DFT results

At the HSE level, monoclinic Pb2HgO2Cl2 (space group C2/m) shows a net magnetization of 0.0 μB/atom.